HSE06 gives AgCu3MgY (R3m) a frequency of the lowest Γ-point optical mode (negative values denote imaginary frequencies) of 88.23 cm-1.

r²SCAN predicts that Mo2S5SeTi (Cm) (remark: doubtful: it includes the strain energy of another functional's geometry) has a ΔHf of -1.00 eV/atom.

LDA predicts that ordered ZnSn0.5Si0.5As2 (I-42m) has a frequency of the lowest Γ-point optical mode (negative values denote imaginary frequencies) of 64.84 cm-1.

r²SCAN gives GaN2SiTa4 (P-6m2) (at the lattice parameters of V4GaSiN2) an average nearest-neighbor distance ⟨dNN⟩ of 2.187 Å and an average distance from the Ta site to its 3 nearest neighbors of 2.085 Å.